1. Si(111) surface with 2/3 ML of I and 1/3 ML of H at a strain of −3%: LDA grafting energy E_graft -0.467 eV per site